According to PBE+D3, the (0001) ilmenite cadmium metastannate surface (R-3, rhombohedral) (15.0 Å film) has an IP of 6.5 eV.